{"compound": "Na3Sr2CaSb2Bi", "space_group": "Amm2", "method": "AM05", "harmonic average of the effective mass of holes over crystal directions [m₀]": 0.223}